{"formula": "reaction Co(NO)* → Co* + NO* on Co/Si-terminated CoSi(100) precovered with 15.4 Si per nm²", "case": "cell cross-section 1.17 nm^2", "xc": "rev-vdW-DF2", "remark": "the surface itself rearranges; the program warned about an electronic state; the layer rearranges into a higher form than its reference, and a lower one may exist", "Co-N distance in the transition state (breaking bond) [Å]": 2.76, "magnitude of the transition state's imaginary frequency (rigid slab) [cm-1]": 247, "net Bader charge on the adsorbate in the transition state [e]": -2.25, "zero-point correction to the forward barrier [eV]": -0.04}
{"formula": "gaseous PtCl2", "case": "10 Pa mixed with 100 Pa of N2", "xc": "unimolecular rate theory on r2SCAN-D4//PBE0-D3(BJ)", "remark": "the same calculation in ωB97M-V missed its lab check on main-group rates; spin-orbit coupling is treated only roughly; the program warned about an electronic state", "log10 of an upper bound on the total one-step unimolecular decomposition rate in s⁻¹ (100 °C)": -41.3, "log10 of an upper bound on the total one-step unimolecular decomposition rate in s⁻¹ (200 °C)": -30.3, "log10 of an upper bound on the total one-step unimolecular decomposition rate in s⁻¹ (300 °C)": -23.2, "log10 of an upper bound on the total one-step unimolecular decomposition rate in s⁻¹ (400 °C)": -18.3}
{"formula": "bare (0001) face of cobalt", "case": "reaction MoO2Cl2 → MoO2Cl* + Cl* at a full inhibitor layer of ethanol (bound by EtOH → C2H5O* + ½ H2; 5.4 per nm²), simulation cell cross-section 1.47 nm²", "xc": "optB88-vdW//r2SCAN+rVV10", "remark": "not checked against measurements; from a constrained structure, not a true saddle; the inhibitors move aside, over an unknown barrier; the top may be a constrained point on the way into the layer", "transition-state energy (relative to the separated reactants) [eV]": -0.32}
{"formula": "clean NiSi(010) (Pnma setting, b the shortest axis)", "case": "I atom (bonded to 2 Ni of the surface) of reacted SiH2I2 (split into SiH2 (on Ni and Si), I (on Ni) and I (on Si)), surface coverage 0.89 nm⁻²", "xc": "PBEsol ΔSCF on r2SCAN+rVV10 geometries", "remark": "not checked against measurements; the thin slab distorts; the surface is metastable, as it has a lower form; other products may be lower", "core-level I 3d5/2 binding-energy shift (relative to I bonded to Si in gaseous SiH2I2, after adding the adsorbate-free surface's work function) [eV]": -2.57}
{"formula": "Ga-doped wurtzite AlN with Ga on 8.33% of cation sites", "case": "stress-free, Al44Ga4N48 SQS supercell, one configuration", "xc": "r2SCAN+rVV10", "lattice constant a [Å]": 3.109, "lattice constant c [Å]": 4.993}
{"formula": "substitutional O at a top-layer Si site of the Si/Ti-terminated TiSi(210) surface", "case": "axes b < c < a", "xc": "RPBE on rescaled rev-vdW-DF2 geometries", "remark": "the same calculation in rev-vdW-DF2 missed its lab check on pure metals", "substitution energy (O taken from gaseous H2O minus H2, Si returned to solid Si) [eV]": 0.17, "segregation energy (from the like site 5.0 Å deep, negative if this site is favored) [eV]": -0.86}
{"formula": "organosilicate glass (SiCOH) with one methyl group to each Si (modelled as Si22C22O33H66)", "case": "one Ar atom, at one cell's lowest site, centred 2.22 Å from the nearest atom of the undisturbed glass, closest contact Ar to H 2.74 Å", "xc": "r2SCAN on r2SCAN+rVV10 geometries", "remark": "not checked against measurements; the glass is a bond-switching model", "solution energy (from the free gas, negative if bound) [eV]": 0.03}
{"formula": "gas-phase formation of Nb(CH3O)Cl4 and HCl from NbCl5 and CH3OH by protonolysis", "xc": "CCSD(T)//ωB97X-D3(BJ)", "remark": "the same calculation in ωB97M-V missed its lab check on transition metals' reaction enthalpies", "reaction enthalpy at 298 K [kJ/mol]": -43.8}
{"formula": "amorphous In-Ga-Zn-O (In:Ga:Zn = 10:1:1)", "case": "In atom (bonded to 4 O and 1 H; to 6 O without the defect; 1.94 Å from the defect) at an O vacancy holding one H (charge +1; as H on metal; the missing O was bonded to 3 In; nearest metals In at 2.0 Å, In at 2.3 Å, In at 2.4 Å, In at 3.1 Å and In at 3.6 Å)", "xc": "r²SCAN", "remark": "such values missed their lab check, which had only other elements; a learned potential made the glass", "quadrupole coupling C_Q of ¹¹⁵In [MHz]": -219, "field-gradient asymmetry η": 0.52}
{"formula": "aluminum arsenide", "sg": "F-43m, cubic", "case": "slip by 1/2[1-10] on the (111) plane, shuffle set, 2% biaxial tensile strain in the slip plane", "xc": "r²SCAN", "remark": "not checked against measurements", "unstable stacking fault energy (relaxed only along the normal) [mJ/m²]": 1315, "fraction of the slip at the energy's maximum (relaxed only along the normal)": 0.5, "greatest restoring stress (relaxed only along the normal) [GPa]": 10.75}
{"formula": "transition state in the aqueous cleavage of the Si-H bond of SiH(SiH3)2-H (a cluster model of silicon) by HF with HCl", "case": "3 further explicit waters, etchant at 1 mol/L, its parts already together, direct path with no adduct; at this point: Si-F forms, Si-H breaks and 3 H transfers", "xc": "B3LYP-D4/C-PCM", "Si-H distance (bond to the leaving group) [Å]": 1.721, "magnitude of the imaginary frequency [cm-1]": 879, "Si-F distance (forming bond) [Å]": 1.809, "angle between the forming bond and the bond to the leaving group [degrees]": 179}
{"formula": "α-quartz SiO2(0001) slab at a geminal hydroxyl coverage of 9.7 OH/nm²", "case": "etch step (*O)Si(OH)3 + H2O(g) + H2O(g) → *OH + H2O(g) + Si(OH)4(g) (H2O breaking the last Si-O back bond, with a second H2O as the proton's relay; once the site has reacted with 1 H2O), supercell cross-section 1.44 nm²", "xc": "HSE06-D3(BJ)//r2SCAN+rVV10 with a CCSD(T) cluster correction", "remark": "r2SCAN+rVV10 missed its lab check on barriers; a better way to the gas may need less; a higher saddle may lie on the way", "overall barrier (largest rise from any state to a later one, desorption included) [eV]": 2.43}
{"formula": "shorted capacitor of polar (Pca21) Hf0.5Zr0.5O2 (001) on W(110) and under Mo(110)", "case": "8 cation planes thick, ordered alloy, bcc W and bcc Mo strained to fit the film, abrupt single-domain model, polarization counted from cubic fluorite", "xc": "PBEsol on r2SCAN+rVV10 geometries", "remark": "not checked against measurements; sensitive to the k-mesh; such voltages were far off in lab checks, mostly with the wrong sign", "built-in voltage (top electron barrier minus bottom, at zero displacement field) [V]": -0.12}
{"formula": "Au(111) with 3.4 Cl per nm² on its terrace", "case": "etch step *AuCl + *Cl → AuCl2(g) (the Au is an adatom, and takes Cl from the terrace), 1.16 nm² cell", "xc": "r2SCAN+rVV10", "remark": "not checked against measurements", "reaction energy (to the adsorbed products, before desorption) [eV]": -0.54, "reaction energy (to the adsorbed product in its lowest form found) [eV]": -0.65}
{"formula": "isolated slab with 5 metal-atom layers built from bulk ferroelectric Pca21 HfO2 in the (011) orientation", "case": "without surface passivation, polar axis along [001]", "xc": "HSE06 on r2SCAN+rVV10 geometries", "remark": "not checked against measurements; the k-mesh can miss a band edge", "ionisation energy (polarization's positive face) [eV]": 5.26, "ionisation energy (polarization's negative face) [eV]": 6.91, "electron affinity (polarization's positive face) [eV]": 1.52, "electron affinity (polarization's negative face) [eV]": 3.16, "computed band gap (counting any surface states) [eV]": 3.74}
{"formula": "barium disilicide", "sg": "P6/mmm, hexagonal", "case": "r²SCAN geometry", "xc": "HSE", "remark": "the lattice has imaginary phonons at 295 K in one or more functionals", "mean Fermi velocity [×10⁵ m/s]": 7.79}
{"formula": "clean Si(001)-(2×1) under +1.5% biaxial strain", "case": "reaction SiH4(g) → SiH3* + H* (dissociative adsorption) at the two atoms of one dimer (bare Si and bare Si), periodic surface cell, 2.44 nm²", "xc": "HSE06-D3(BJ)//r2SCAN+rVV10", "remark": "r2SCAN+rVV10 missed its lab check on barriers", "activation barrier (from the adsorbed state) [eV]": 0.21, "transition-state energy (relative to the separated reactants) [eV]": -0.27, "reverse barrier [eV]": 2.03}
{"formula": "amorphous-phase Ga2O3", "case": "Ga atom (neighbours O at 1.88, 1.91, 1.97 and 2.35 Å; H at 1.54 Å; nearest metal Ga at 3.08 Å; 1.54 Å from the defect) at an O vacancy holding one H (charge -1; as H on metal; the missing O was bonded to 3 Ga; nearest metals Ga at 1.7 Å, Ga at 1.9 Å, Ga at 2.3 Å, Ga at 3.4 Å and Ga at 3.6 Å)", "xc": "r²SCAN", "remark": "such values missed their lab check; a learned potential made the glass; metals trap two of the electrons, and in HSE06 such forms are almost never as stable as charge +1; the sign means little, as η is near 1", "quadrupole coupling C_Q of ⁷¹Ga [MHz]": -32.0, "field-gradient asymmetry η": 0.92}
{"formula": "adsorbate-free Mo (110) facet", "case": "C atom (in C2H5; bonded to 3 H and C, and to Mo of the surface) of reacted AlEt3 (split into C4H10Al (on Mo) and C2H5 (on Mo)), surface coverage 0.89 nm⁻²", "xc": "RPBE ΔSCF on r2SCAN+rVV10 geometries", "remark": "its lab check passed, but had no case like this; other products may be lower", "core-level C 1s binding energy (from the Fermi level, calibrated to one measured line) [eV]": 285.25}
{"formula": "aqueous cleavage of the B-N bond of B(NH2)(OH)-NHB(NH2)2 (a cluster model of boron nitride) by HF with H3O⁺", "case": "with 3 extra water molecules treated explicitly, 1 mol L⁻¹ preassembled etchant, via an associative pathway", "xc": "ωB97M-V/SMD//B3LYP-D4", "remark": "this method missed its lab check; no saddle was found, so a constrained structure stands in for it", "Gibbs energy of the third transition state relative to the separated reactants (B-N breaks, 25 °C) [kJ/mol]": -16.2}
{"formula": "single C adatom on a freestanding 1T-PtSe2 monolayer", "xc": "r2SCAN+rVV10", "remark": "depends on the cell's size; the same atoms are lower as another defect; not checked against measurements", "formation energy when neutral (from graphite) [eV]": 4.30}
{"formula": "isolated neutral Al–Sc diatomic system", "case": "for the lowest-energy unrestricted determinant found", "xc": "scalar-relativistic r2SCAN", "net number of unpaired spins (0.45 Å apart)": 0.00, "net number of unpaired spins (0.5 Å apart)": 0.00, "net number of unpaired spins (0.6 Å apart)": 0.00, "net number of unpaired spins (0.7 Å apart)": 0.00, "net number of unpaired spins (0.8 Å apart)": 0.00, "net number of unpaired spins (0.9 Å apart)": 4}
{"formula": "gaseous B2Br4", "case": "name: diboron tetrabromide", "xc": "ωB97M-V//ωB97X-D3(BJ)", "Br 4p share of the orbital emptied by vertical ionization [%]": 78, "B 2p share of the orbital emptied by vertical ionization [%]": 14, "B 2s share of the orbital emptied by vertical ionization [%]": 5, "root-mean-square radius of the orbital emptied by vertical ionization [Å]": 2.4}
{"formula": "bare (110) face of tungsten", "case": "reaction HfCl4 → HfCl3* + Cl* at a full inhibitor layer of 1-hexyne (bound by BuCCH → C6H9* + ½ H2; 5.4 per nm²), simulation cell cross-section 1.48 nm²", "xc": "rev-vdW-DF2//r2SCAN+rVV10", "remark": "not checked against measurements; other bonds change too; the inhibitors move aside, over an unknown barrier", "reaction energy (from the separated reactants to the adsorbed products) [eV]": 1.32}
{"formula": "polar orthorhombic (Pca21) Hf0.5Zr0.5O2 with C on 6.25% of the cation sites", "case": "stress-free, one quasi-random Hf15Zr15C2O64 cell", "xc": "r2SCAN+rVV10", "effective coordination number of C": 3.0, "mean bond length of C [Å]": 1.289, "effective coordination number of Hf": 6.6, "mean bond length of Hf [Å]": 2.129, "effective coordination number of Zr": 6.6, "mean bond length of Zr [Å]": 2.138}
{"formula": "CH3CNCH* + O* → CH2CNCH* + OH* step on the (111) surface of Ir", "xc": "RPBE//rev-vdW-DF2", "remark": "not checked against measurements", "reaction energy (each species adsorbed separately) [eV]": 0.31}
{"formula": "gas-phase reaction SiBr2 → SiBr + Br", "xc": "a collision-limit estimate on ωB97M(2)//PBE0-D3(BJ)", "remark": "not checked against measurements", "log10 of an upper bound on the high-pressure rate constant in s⁻¹ (200 °C)": -24.2, "log10 of an upper bound on the high-pressure rate constant in s⁻¹ (300 °C)": -17.2, "log10 of an upper bound on the high-pressure rate constant in s⁻¹ (400 °C)": -12.3}
{"formula": "ZrO2(-111) (monoclinic, hydroxylated, bridging OH at 4.5 nm⁻²)", "case": "surface Zr atom (bonded to 6 O, and to O of the adsorbate; 1.7 Å below the adsorbate-free surface's top heavy atom) beside intact adsorbed EtOH, surface coverage 0.75 nm⁻²", "xc": "r2SCAN+rVV10", "remark": "a bond of the surface opens", "shortest bond length Zr-O [Å]": 2.08, "longest bond length Zr-O [Å]": 2.24, "bond length Zr-O (to the adsorbate) [Å]": 2.23}
{"formula": "toluene adsorbed on bare Cu(111)", "case": "molecular adsorbate, areal density 1.14 nm⁻²", "xc": "rev-vdW-DF2", "remark": "the same calculation in r2SCAN+rVV10 missed its lab check", "adsorption energy (negative if bound) [eV]": -0.68}
{"formula": "CO/CoSi2(111) adlayer system with Si termination", "case": "cell cross-section 1.12 nm^2", "xc": "optB88-vdW//rev-vdW-DF2", "remark": "not checked against measurements", "mean adsorption energy per adsorbate (negative if bound) (12.6 per nm²) [eV]": -0.63}
{"formula": "gas-phase dissociative ionization e⁻ + Cu(acac)2 → Cu(acac)⁺ + acac + 2 e⁻", "case": "acac: acetylacetonato", "xc": "PBE0-D3(BJ)//ωB97X-D3(BJ)", "remark": "not checked against measurements", "thermochemical threshold energy at 0 K [eV]": 10.65}
{"formula": "homogeneous gas reaction Zn(CH3)2 + OH → Zn(CH2)(CH3) + H2O (abstraction route)", "xc": "CCSD(T)//ωB97X-D3(BJ)", "remark": "the same calculation in ωB97M-V missed its lab check on activation energies; its basis overbinds saddles with such heavy atoms, so the barrier is probably too low", "activation enthalpy at 298 K (from separated reactants, doublet path) [kJ/mol]": -25.6}